First-principles data

Formula  Case  Theory  Remark  Result
2×1-reconstructed Si(001), otherwise H-terminated  reaction SiH3* → SiH* + H2(g) (elimination from an adsorbed fragment; the group's H leaves with one of its own H atoms) at the two atoms of one dimer (Si-SiH3 and Si-H), 2.36 nm² cell  transition-state theory on r2SCAN+rVV10  not checked against measurements  log₁₀ of the first-order rate constant for barrier crossing at 400 °C, in s⁻¹ -2.7; log₁₀ of the first-order rate constant for barrier crossing at 600 °C, in s⁻¹ 0.9; log₁₀ of the first-order rate constant for barrier crossing at 800 °C, in s⁻¹ 3.3; log₁₀ of the first-order rate constant for barrier crossing at 1000 °C, in s⁻¹ 4.9
β-Si3N4(0001) bearing 6.0 NH2 groups and 6.0 NH groups per nm²  reaction N-H* + SiH3(NSi2H6) → N-SiH3* + disilazane (first ligand exchange), 1.50 nm² cell  transition-state theory on ωB97M-V//r2SCAN+rVV10  r2SCAN+rVV10 missed its lab check on barriers; a higher saddle may lie on the way; a lower path may exist  log10 of the surface reaction rate constant in s⁻¹, starting from the adsorbed state, at 300 °C 1.9; log10 of the surface reaction rate constant in s⁻¹, starting from the adsorbed state, at 400 °C 3.2
otherwise H-covered 4H-SiC(11-20)  reaction CH3* → CH2* + H* (decomposition of an adsorbed fragment; the group's H moves to a surface C atom that is bonded to its site) at two bonded surface atoms (Si-CH3 and bare C), 1.07 nm² cell  transition-state theory on r2SCAN+rVV10  this method missed its lab check on barriers  log₁₀ of the first-order rate constant for barrier crossing at 1100 °C, in s⁻¹ 6.5; log₁₀ of the first-order rate constant for barrier crossing at 1350 °C, in s⁻¹ 7.5; log₁₀ of the first-order rate constant for barrier crossing at 1600 °C, in s⁻¹ 8.3
amorphous HfO2 with 6.7 F per nm²  ligand transfer F* + AlCl2(CH3) → Cl* + AlFCl(CH3), which hands Cl to a top Hf atom (originally bonded to 5 F and 1 O), 1.19 nm² cell  transition-state theory on ωB97M-V//r2SCAN+rVV10  r2SCAN+rVV10 missed its lab check on barriers; a higher saddle may lie on the way; one patch of a glass that a learned potential made; the products lie above the transition state; the surface is metastable, as it has a lower form  log10 of the surface reaction rate constant in s⁻¹ at 150 °C, from the adsorbed state 6.5; log10 of the surface reaction rate constant in s⁻¹ at 250 °C, from the adsorbed state 7.6; log10 of the surface reaction rate constant in s⁻¹ at 350 °C, from the adsorbed state 8.4
otherwise bare Si0.5Ge0.5(001)-2×1 surface, biaxially strained by −2.0% to match the in-plane lattice of Si  reaction H* + H* → H2(g) (recombinative desorption) at neighbouring atoms of two dimers in one row (Ge-H and Ge-H), 2.36 nm² cell  transition-state theory on RPBE//r2SCAN+rVV10  r2SCAN+rVV10 missed its lab check on barriers; a state with two lone dangling bonds may have a lower, spin-polarized form; one random arrangement of the alloy  log₁₀ of the first-order rate constant for barrier crossing at 400 °C, in s⁻¹ 4.8; log₁₀ of the first-order rate constant for barrier crossing at 600 °C, in s⁻¹ 6.7; log₁₀ of the first-order rate constant for barrier crossing at 800 °C, in s⁻¹ 8.0; log₁₀ of the first-order rate constant for barrier crossing at 1000 °C, in s⁻¹ 8.8
Ge(001)-(2×1), bare except at the reaction site  reaction H* + H* → H2(g) (recombinative desorption) at the two atoms of one dimer (Ge-H and Sn-H), 2.56 nm² cell  transition-state theory on r2SCAN+rVV10  this method missed its lab check on barriers; the surface rearranged as it relaxed  log₁₀ of the first-order rate constant for barrier crossing at 300 °C, in s⁻¹ 0.3; log₁₀ of the first-order rate constant for barrier crossing at 400 °C, in s⁻¹ 2.3; log₁₀ of the first-order rate constant for barrier crossing at 500 °C, in s⁻¹ 3.8
W(110) with 0.9×10¹⁴ Br/cm² on its terrace  etch step *W + *Br → WBr(g) (the W is an adatom, and takes Br from the terrace), 1.13 nm² cell  transition-state theory on rev-vdW-DF2//r2SCAN+rVV10  not checked against measurements; a higher saddle may lie on the way; the products lie above the transition state  log10 of the barrier-crossing rate constant in s⁻¹ at 25 °C 5.3; log10 of the barrier-crossing rate constant in s⁻¹ at 250 °C 8.5; log10 of the barrier-crossing rate constant in s⁻¹ at 600 °C 10.2
AlN(10-10) passivated with NH2 on Al and H on N, one on each top-layer atom  reaction N-AlCl2* + NH3 → N-AlCl(NH2)* + HCl (co-reactant's ligand exchange; following N-H* + AlCl3 → N-AlCl2* + HCl; the grafted Al is bonded to one N and two NH2 of the surface), 0.93 nm² cell  transition-state theory on rev-vdW-DF2//r2SCAN+rVV10  r2SCAN+rVV10 missed its lab check on barriers; a higher saddle may lie on the way; the products lie above the transition state  log10 of the surface reaction rate constant in s⁻¹, starting from the adsorbed state, at 300 °C 4.6; log10 of the surface reaction rate constant in s⁻¹, starting from the adsorbed state, at 400 °C 5.6
hydroxyl-covered α-Al2O3(0001) surface bearing 15.3 bridging OH groups nm⁻²  reaction O-H* + SiH2Cl2 → O-SiH2Cl* + HCl (first ligand exchange), 1.37 nm² cell  transition-state theory on ωB97M-V//r2SCAN+rVV10  r2SCAN+rVV10 missed its lab check on barriers; the products lie above the transition state  log10 of the surface reaction rate constant in s⁻¹, starting from the adsorbed state, at 300 °C 9.7; log10 of the surface reaction rate constant in s⁻¹, starting from the adsorbed state, at 400 °C 10.0
bare InN(10-10)  reaction Mg (adatom) + In (top layer) → Mg (top layer) + In (adatom) (an adatom's exchange into the top layer), 1.61 nm² cell  transition-state theory on rev-vdW-DF2//r2SCAN+rVV10  not checked against measurements  log₁₀ of the first-order rate constant for barrier crossing at 400 °C, in s⁻¹ 6.7; log₁₀ of the first-order rate constant for barrier crossing at 550 °C, in s⁻¹ 7.8; log₁₀ of the first-order rate constant for barrier crossing at 700 °C, in s⁻¹ 8.6
bare Mo(110)  reaction Cl* + AlMe2* → AlMe2Cl (ligand's removal by a reducing agent's fragment; following AlMe2Cl → AlMe2* + Cl*; the grafted Al is bonded to three Mo of the surface), 1.12 nm² cell  transition-state theory on RPBE//r2SCAN+rVV10  not checked against measurements; the products lie above the transition state  log₁₀ of the first-order rate constant for barrier crossing at 100 °C, in s⁻¹ 6.9; log₁₀ of the first-order rate constant for barrier crossing at 200 °C, in s⁻¹ 8.0; log₁₀ of the first-order rate constant for barrier crossing at 300 °C, in s⁻¹ 8.7; log₁₀ of the first-order rate constant for barrier crossing at 400 °C, in s⁻¹ 9.2
2×1-reconstructed Si(001), otherwise H-terminated  reaction SiH2Cl2(g) → SiH2Cl* + Cl* (dissociative adsorption; SiH2Cl goes to the Sn atom and Cl to the Si atom) at the two atoms of one dimer (bare Si and bare Sn), 2.36 nm² cell  transition-state theory on HSE06-D3(BJ)//r2SCAN+rVV10  r2SCAN+rVV10 missed its lab check on barriers; a barrierless path may exist  log10 of the surface reaction rate constant in s⁻¹, starting from the adsorbed state, at 800 °C 10.1; log10 of the surface reaction rate constant in s⁻¹, starting from the adsorbed state, at 1000 °C 10.4